* Ge₂O₆Sn (Pbcn): HSE06 calculated smallest direct gap 3.75 eV, calculated density 6.69 g/cm³